Al atom adsorbed on the surface of a freestanding 1T-SnSe2 monolayer was studied in r2SCAN+rVV10 (remark: depends on the cell's size; not checked against measurements), where its binding energy of the free neutral atom to the sheet (positive if bound) equals 4.28 eV.